DFT results

otherwise H-terminated Si(110), band of the bend of SiH bonded to three Si (4 modes per cell) at the reacting site before the step SiH2Cl2(g) → SiH2Cl* + Cl* (at two bonded surface atoms (bare Ge and bare Ge)), 1.3 nm² cell by rev-vdW-DF2 (remark: not checked against measurements) => infrared intensity (per cell, field normal to the surface) 1.7 km/mol
OH-terminated α-cristobalite SiO2(101) with 4.9 single Si-OH groups per nm², band of the C-C stretch of CH bonded to two C and Hf (mixed with the skeletal bend at HfH bonded to five C, N and O; the lower in wavenumber of 2 such; one mode per cell) at the reacting site after the step O-Hf(C5H5)(NMe2)2* → O-HfH(C5H5)(NMe2)* + MeN=CH2 (earlier: HfCp(NMe2)3 binds at O-H and loses NMe2 as HNMe2), 1.6 nm² cell by GGA-PBEsol (remark: not checked against measurements; the product may have lower forms) => infrared intensity (per cell, field normal to the surface) 0.4 km/mol